DFT results

- TaRhP (Pnma), r2SCAN structure, axes b < a < c: r²SCAN + SOC + Boltzmann transport with a constant relaxation time (remark: the same calculation in r2SCAN missed its lab check on Hall coefficients for a constant mean free path) ordinary low-field Hall coefficient RH for B ∥ a at 295 K (negative for electrons) -0.054 ×10⁻¹⁰ m³/C, ordinary RH (B ∥ b, B → 0, 295 K) -3.70 ×10⁻¹⁰ m³/C, initial slope dρ_H/dB of the ordinary Hall resistivity at 295 K for B ∥ c (negative if electron-like) -0.368 ×10⁻¹⁰ m³/C, low-field ordinary Hall constant at 295 K, averaged over field directions (positive if hole-like) -1.37 ×10⁻¹⁰ m³/C
- amorphous Si3N4 with 4.3 NH2 and 4.3 NH per nm², reaction [C2H3O2]* + Mo(PhEt)2 → [C2H3O2]Mo(PhEt)* + PhEt (Mo(PhEt)2 = bis(ethylbenzene)molybdenum) at a full inhibitor layer of acetic acid (bound by AcOH + NH2* → C2H3O2* + NH3; 4.3 per nm²), 1.16 nm² cell: HSE06-D3(BJ)//r²SCAN+rVV10 (remark: not checked against measurements; its edge-sharing tetrahedra may be unusually reactive; one patch of a glass that a learned potential made; the slab has a lower form) reaction energy from the separated reactants to the adsorbed products 0.98 eV, reaction energy to the fully separated products, referenced to the separated reactants 0.56 eV
- elementary step *IrCl₃ + *BH₂ → *IrCl₂ + *BH₂Cl on the Ir(111) surface: harmonic transition-state theory on rev-vdW-DF2 (remark: this method missed its lab check on barriers; only an estimate, as no saddle converged; further bonds break past the saddle) log10 of the forward rate constant in site⁻¹ s⁻¹ at 200 °C and unit coverages 7.2, log10 of the forward rate constant in site⁻¹ s⁻¹ at 300 °C and unit coverages 8.2, log10 of the forward rate constant in site⁻¹ s⁻¹ at 400 °C and unit coverages 8.9
- gaseous diisopropylamine (HNiPr2), N atom (bonded to H and 2 C), free molecule: r²SCAN ΔSCF on r²SCAN+rVV10 geometries N 1s core-electron binding energy (CEBE) relative to vacuum after calibration to a single measured line 404.12 eV, N 1s core-level shift with respect to N bound to 3 H atoms in gaseous NH₃ -1.40 eV, initial-state part of BE(N 1s) − BE(1s of N bonded to 3 H in NH₃ gas) -0.02 eV, final-state component ΔE_final of the N 1s shift from N bonded to 3 H in NH₃ gas -1.38 eV
- hydrogen interstitial in a-InGaZnO₄, average over sites: HISS (remark: a learned potential made the glass; not checked against measurements; in r2SCAN it would probably ionise first at some sites) lowest single-jump barrier, M–H → M′–H, charge -1 0.86 eV
- bare Mo(110), inhibitor layer of HCOOH (bound by HCOOH → CHO2* + ½ H2), 1.54 nm² cell, 0.7 molecules per nm²: r²SCAN+rVV10 work function Φ 4.63 eV
- bare monoclinic HfO2(001), surface O atom (bonded to Hf, and to C of the adsorbate; 0.4 Å above the adsorbate-free surface's top heavy atom) beside reacted acetic acid (split into C2H3O (on Hf and O) and OH (on Hf)), coverage 0.95 per nm²: HSE06 ΔSCF on r²SCAN+rVV10 geometries (remark: its lab check passed, but had no case like this; the surface is metastable, as it has a lower form; other products may be lower) O 1s BE (vs. E_vac of the adsorbate-free surface, one-point calibration to experiment) 538.23 eV, O 1s core-level shift with respect to the substrate line 2.19 eV
- gaseous 1-ethylcyclopentadiene (EtCpH), C atom (bonded to 2 H and 2 C; C-C 1.50 Å), free molecule: HSE06 ΔSCF on r²SCAN+rVV10 geometries C 1s core-electron binding energy (CEBE) relative to vacuum after calibration to a single measured line 290.69 eV, C 1s core-level shift with respect to C bound to 4 H atoms in gaseous CH₄ -0.15 eV
- pristine platinum (111) surface, one impact of a neutral 14.3 eV Xe atom, 45° off normal, 0 K slab, initial line of flight 0.97 and 1.34 Å from two outermost-layer Pt atoms: r²SCAN molecular dynamics (remark: one trajectory, not a mean) max. Xe depth relative to the highest host atom (positive below, negative above) -1.56 Å, projectile–Pt d_min over the whole run 2.00 Å, maximum E_recoil over all Pt atoms of the slab 4.48 eV
- amorphous SiO2 with 4.1 OH per nm², N atom (in C8H18MoN2; bonded to C and Mo; one of 2 alike) of the adsorbed product of the step O-H* + O-Mo(NtBu)2(NMe2)* → (O)2Mo(NtBu)2* + HNMe2 (earlier: Mo(NtBu)2(NMe2)2 binds at O-H and loses NMe2 as HNMe2), coverage 0.69 per nm²: PBEsol ΔSCF on r²SCAN+rVV10 geometries (remark: its lab check passed, but had no case like this; one small patch, and a learned potential made the glass; the surface is metastable, as it has a lower form; the product may have lower forms) N 1s BE (vs. E_vac of the adsorbate-free surface, one-point calibration to experiment) 403.31 eV
- gas-phase reaction SiF3(hfac) → SiF3 + hfac, hfac: hexafluoroacetylacetonato: ωB97M-V//PBE0-D3(BJ) (remark: not checked against measurements) bond dissociation energy at 298 K (as an enthalpy) 457.1 kJ mol⁻¹, ΔGr at 298 K and 1 bar 394 kJ mol⁻¹, ΔGr at 500 K and 1 bar 350 kJ mol⁻¹, ΔGr at 700 K and 1 bar 306 kJ mol⁻¹
- α-TeO2 (P41212), interstitial Li: HSE (remark: the carriers may be the host's own; a lower state may be missing; a further charge may be stable; this method missed its lab check) only stable charge state q 1 e
- pristine copper (111) surface, one impact of a neutral 25 eV Ne atom, impact along the surface normal, target point offset 0.1 Å from the highest Cu, initial lateral distances 0.10 Å to top Cu and 1.36 Å to subsurface Cu (2.1 Å deep), substrate temperature 0 K, depths referenced to the highest host atom, positive inward: r²SCAN molecular dynamics (remark: the pseudopotentials make the closest collision's repulsion too low; one trajectory, not a mean) projectile depth position (t = 0.8 fs) -3.47 Å, projectile depth position (t = 5 fs) -2.82 Å, projectile depth position (t = 9.3 fs) -2.17 Å, projectile depth position (t = 13.6 fs) -1.52 Å, projectile depth position (t = 18.5 fs) -1.04 Å, projectile depth position (t = 23 fs) -1.20 Å
- monoclinic (P21/c) ZrO2 with Y on 12.5% of the cation sites and compensating vacancies on 3.12% of the O sites, with the dopants filling adjacent cation planes in turn, normal to the polar phase's b axis, stress-free, Zr28Y4O62 cell: HSE06 on r²SCAN+rVV10 geometries (remark: not checked against measurements; the polar phase is strongly distorted) E_HOMO − E_HOMO(polar Pca2_1 phase), anion-aligned 0.01 eV, CBM relative to the polar Pca21 phase's CBM, anion-aligned -0.28 eV
- polar orthorhombic (Pca21) Hf0.5Zr0.5O2 with La on 6.25% of the cation sites and compensating vacancies on 1.56% of the O sites, (111) film at 0% biaxial strain, one quasi-random Hf15Zr15La2O63 cell, uniform polarization reversal through the tetragonal structure: GGA-PBEsol (remark: the same calculation in r2SCAN+rVV10 missed its lab check; the tetragonal structure is distorted; real films switch at far lower fields) intrinsic coercive field from max. dE/dP along the path, forward switching 17.2 MV/cm, Ec (intrinsic, max. path slope, backward) 11.3 MV/cm
- reaction Ir(acac)* + H* → Ir* + Hacac* on Al/Ir-terminated IrAl(110), Hacac: acetylacetone (enol), acac: acetylacetonate: RPBE//rev-vdW-DF2 (remark: this method puts whole depositions too far uphill) surface reaction energy ΔE, each adsorbate in its own cell 0.54 eV
- one Ru atom on free-standing monolayer 1H-MoS2 with one S vacancy in the upper face, at 2% biaxial tension, where it lands from above: r²SCAN+rVV10 (remark: this method missed its lab check) out-of-plane position relative to the sheet center plane 1.85 Å
- reaction Ta(N(CH3)2)* → Ta(CH3NCH2)* + H* on Al-terminated Al3Ta(110): r²SCAN+rVV10//rev-vdW-DF2 (remark: this method puts whole depositions too far uphill) surface reaction energy ΔE, each adsorbate in its own cell 0.39 eV
- gaseous EtCp, name: ethylcyclopentadienyl radical: ωB97M-V//ωB97X-D3(BJ) (remark: a ground state's spin is unsure) adiabatic ionization energy (AIE) 7.92 eV
- BH* → B* + H* on Ru(0001): optB88-vdW//rev-vdW-DF2 (remark: the same calculation in rev-vdW-DF2 missed its lab check) forward activation barrier from the adsorbed reactant 0.36 eV
- gas-phase reaction SiCl3(CH2CH2CH3) + SiH(OSiH3)3 → Si(OSiH3)3(SiCl2(CH2CH2CH3)) + HCl, second reactant: a molecular model of a hydride; surface modeled: silica: transition-state theory with Eckart tunneling on r²SCAN-D4//ωB97X-D3(BJ) (remark: not checked against measurements) log10 rate constant (cm3 molecule-1 s-1, 100 °C, high-P limit) -46.6, log10 rate constant (cm3 molecule-1 s-1, 200 °C, high-P limit) -40.1, log10 rate constant (cm3 molecule-1 s-1, 300 °C, high-P limit) -35.9, log10 rate constant (cm3 molecule-1 s-1, 400 °C, high-P limit) -32.8
- a-InGaZnO (In:Ga:Zn = 2:1:2), O atom (neighbours Ga at 1.84 Å (which has 4 O), Ga at 1.88 Å (5 O), In at 2.38 Å (5 O)), sample 4, generated by quenching, no defect introduced, smeared by 1 eV, energy axis anchored to the peak position measured for ZnO: r²SCAN with half a core hole (remark: such values missed their lab check; a learned potential made the glass) O K-edge absorption onset at a cross section of 0.25 Mb 532.32 eV, E_centroid (O K-edge XAS, 528–548 eV) 538.70 eV, O K-edge XAS peak position (1st of 2 peaks) 534.6 eV, O K-edge absorption peak energy (2nd of 2 peaks) 538.0 eV
- (10-14) surface of CoCl₂, reaction Co(PEt3)* + PEt3(g) → Co(PEt3)2* at a top Co atom (originally bonded to 5 Cl), surface area of 1.49 nm² per cell: r²SCAN+rVV10 (remark: not checked against measurements; another spin state is close in energy; crowded by its periodic images) ΔE of ligand uptake -0.68 eV
- H-terminated Si(001)-(2×1), reaction H* + H* → H2(g) (recombinative desorption) at the two atoms of one dimer (Si-H and C-H), A = 2.36 nm² per surface cell: transition-state theory on r²SCAN+rVV10 (remark: this method missed its lab check on barriers) log10 of the rate constant in s⁻¹ at 400 °C -8.3, log10 of the rate constant in s⁻¹ at 600 °C -3.3, log10 of the rate constant in s⁻¹ at 800 °C -0.1, log10 of the rate constant in s⁻¹ at 1000 °C 2.0